Simulation summary

formula & case & theory & remark & result \\
\hline
thermal ALD of MoSi2 on Si-terminated hexagonal MoSi2(10-11) from MoH2Cp2, then SiH4 & doses: 10 Pa for 2 s then 100 Pa for 10 s, with 5 s purges & a mean-field microkinetic model on RPBE//rev-vdW-DF2 (worse than guessing on published processes) & this model missed its lab check; growth from the precursor alone may be false; the model has no sink for the precursor's carbon, so any that stays limits growth; saturation is unsure, as dense layers rebuild the surface; no growth of MoSi2; that may be false, as this functional puts deposition too far uphill & net growth per cycle of molybdenum at a deposition temperature of 100 °C 0.00 atoms/nm²; net growth per cycle of silicon at a deposition temperature of 100 °C 0.00 atoms/nm²; net growth per cycle of molybdenum at a deposition temperature of 200 °C 0.00 atoms/nm²; net growth per cycle of silicon at a deposition temperature of 200 °C 0.00 atoms/nm²; net growth per cycle of molybdenum at a deposition temperature of 300 °C 0.00 atoms/nm²; net growth per cycle of silicon at a deposition temperature of 300 °C 0.00 atoms/nm² \\
Mo((CH₃)₃CN)2(N(CH₃)₂)2/SiH₂I₂ thermal ALD of Mo₅Si₃ on the Si-terminated Mo₅Si₃(110) surface & doses: 10 Pa for 2 s then 100 Pa for 10 s, with 5 s purges & a mean-field microkinetic model on RPBE//rev-vdW-DF2 (worse than guessing on published processes) & this model missed its lab check; growth from the precursor alone may be false; the model has no sink for the precursor's carbon, so any that stays limits growth; some by-products' volatility is assumed; saturation is unsure, as dense layers rebuild the surface; no growth of Mo5Si3; that may be false, as this functional puts deposition too far uphill & net growth per cycle of molybdenum at a deposition temperature of 100 °C 0.00 atoms/nm²; net growth per cycle of silicon at a deposition temperature of 100 °C 0.00 atoms/nm²; net growth per cycle of molybdenum at a deposition temperature of 200 °C 0.00 atoms/nm²; net growth per cycle of silicon at a deposition temperature of 200 °C 0.00 atoms/nm²; net growth per cycle of molybdenum at a deposition temperature of 300 °C 0.00 atoms/nm²; net growth per cycle of silicon at a deposition temperature of 300 °C 0.00 atoms/nm² \\
thermal ALD of Mo2N on Mo/N-terminated β-Mo2N(001) from MoH2Cp2, then NH3 & doses: 10 Pa for 2 s then 100 Pa for 10 s, with 5 s purges & a mean-field microkinetic model on r2SCAN+rVV10//rev-vdW-DF2 (worse than guessing on published processes) & this model missed its lab check; the model lacks some of a nitride's states, so a lack of growth may be false; the precursor already loosens a ligand as it lands; the model has no sink for the precursor's carbon, so any that stays limits growth; saturation is unsure, as dense layers rebuild the surface; no growth of Mo2N, with solid C favoured; that may be false, as this functional puts deposition too far uphill & net growth per cycle of molybdenum at a deposition temperature of 100 °C 0.00 atoms/nm²; net growth per cycle of nitrogen at a deposition temperature of 100 °C 0.00 atoms/nm²; net growth per cycle of molybdenum at a deposition temperature of 200 °C 0.0062 atoms/nm²; net growth per cycle of nitrogen at a deposition temperature of 200 °C 0.0062 atoms/nm²; net growth per cycle of molybdenum at a deposition temperature of 300 °C 0.00 atoms/nm²; net growth per cycle of nitrogen at a deposition temperature of 300 °C 0.00 atoms/nm² \\
two-step thermal ALD of Mo on Mo(110) (first CpMo(CO)2(NO), then N₂O) & doses: 10 Pa for 2 s then 100 Pa for 10 s, with 5 s purges & a mean-field microkinetic model on optB88-vdW//rev-vdW-DF2 (worse than guessing on published processes) & this model missed its lab check; the model has no sink for the precursor's carbon, so any that stays limits growth; saturation is unsure, as dense layers rebuild the surface; self-limited growth, with solid MoO2 favoured; the cycles swing, perhaps falsely, and their mean is taken & net growth per cycle of molybdenum at a deposition temperature of 400 °C 0.16 atoms/nm² \\